DFT results

Task: estimate the transition-state theory on HSE06-D3(BJ)//r²SCAN+rVV10 result for the reaction SiH4(g) + H* → SiH3* + H2(g) (exchange with a surface group; the molecule's Si atom gives one of its own H atoms to the leaving group, and takes the surface's) at a surface Si atom at a step's edge on hydrogen-covered silicon (001)-2×1 surface containing nonrebonded SB steps (slab model with a 4.73 nm² lateral cell) (remark: not checked against measurements; a lower path may exist).
Answer: log10 of the reaction rate per free site in s⁻¹ from the gas at 1 Torr and 400 °C -10.2, log10 of the reaction rate per free site in s⁻¹ from the gas at 1 Torr and 600 °C -6.5, log10 of the reaction rate per free site in s⁻¹ from the gas at 1 Torr and 800 °C -4.1, log10 of the reaction rate per free site in s⁻¹ from the gas at 1 Torr and 1000 °C -2.5, log10 of the rate constant in s⁻¹ from the adsorbed state at 400 °C -3.6 and log10 of the rate constant in s⁻¹ from the adsorbed state at 600 °C 0.4

Q: What does transition-state theory on r²SCAN+rVV10 give for the etch step (*O)2(*S)SiF + HF(g) → (*O)2SiF2 + *SH (HF breaking the Si-S back bond; S in place of one of the site's O neighbours) on hydroxylated (101) face of α-cristobalite (SiO2) bearing 4.9 Q³ silanols per nm² (simulation box with 1.63 nm² in-plane area) (remark: this method missed its lab check on barriers; a higher saddle may lie on the way)?
A: The log10 of the reaction rate per free site in s⁻¹ from the gas phase at 1 Torr and 250 °C is -5.5, the log10 of the reaction rate per free site in s⁻¹ from the gas phase at 1 Torr and 600 °C is -2.2, the log10 of the rate constant in s⁻¹ for reaction from the adsorbed state at 25 °C is -12.8, the log10 of the rate constant in s⁻¹ for reaction from the adsorbed state at 250 °C is -1.9 and the log10 of the rate constant in s⁻¹ for reaction from the adsorbed state at 600 °C is 3.9.

Q: What does transition-state theory on ωB97M-V//r²SCAN+rVV10 with a CCSD(T) cluster correction give for the reaction GaCl3(g) + H* → GaCl2* + HCl(g) (exchange with a surface group; the two bonds swap partners) at a surface Ge atom next to Si on H/Si(001)-(2×1) (slab model with a 2.36 nm² lateral cell) (remark: not checked against measurements)?
A: The log10 of the reaction rate per free site in s⁻¹ from the gas at 1 Torr and 400 °C is -2.5, the log10 of the reaction rate per free site in s⁻¹ from the gas at 1 Torr and 600 °C is -1.4, the log10 of the reaction rate per free site in s⁻¹ from the gas at 1 Torr and 800 °C is -0.6, the log10 of the reaction rate per free site in s⁻¹ from the gas at 1 Torr and 1000 °C is 0.0, the log10 of the rate constant in s⁻¹ from the adsorbed state at 400 °C is 3.8 and the log10 of the rate constant in s⁻¹ from the adsorbed state at 600 °C is 6.0.